{"compound": "HfNb2MnP2", "space_group": "Pmn21, No. 31", "method": "r2SCAN+rVV10", "remark": "doubtful: it includes the strain energy of another functional's geometry", "E_f [eV atom⁻¹]": -0.82}
{"compound": "Ag4Pb2SiGeS8", "space_group": "C2, No. 5", "method": "DFT (LDA)", "remark": "doubtful: it includes the strain energy of another functional's geometry", "E_f [eV atom⁻¹]": -0.29}
{"compound": "PbCd4S5", "space_group": "C2/m, No. 12", "system": "neutral vacant sulfur site (VS) (next to 6 Cd), 30-atom cell", "method": "DFT (PBEsol)", "average outward relaxation of the first-neighbor shell around the defect [Å]": -0.270, "largest host-atom relaxation distance [Å]": 0.498}
{"compound": "NbMoGe4", "space_group": "Pmc21", "method": "DFT (LDA)", "remark": "doubtful: it includes the strain energy of another functional's geometry", "E_f [eV atom⁻¹]": -0.29}